When Mg replacing Cu at the Σ5 [001](310) symmetrical tilt boundary of fcc Cu (one Mg atom per 0.20 nm² of boundary, pulled along its normal at 0 K with the lateral lattice held, 40-site bicrystal 3.6 Å across at its narrowest with boundaries 12 Å apart, strain counted from the clean bicrystal's length, tension positive) is calculated with RPBE, the normal traction at 0% strain is -1.7 GPa, the normal traction at 3% strain is 2.5 GPa, the normal traction at 6% strain is 5.7 GPa, the normal traction at 9% strain is 8.5 GPa, the normal traction at 12% strain is 10.7 GPa and the normal traction at 15% strain is 12.0 GPa.